First-principles data

Q: What does PET-OMAD-S (machine-learned potential) give for WNb (Cmmm)?
A: The energy relative to the Cmme structure is -9.110 meV/atom.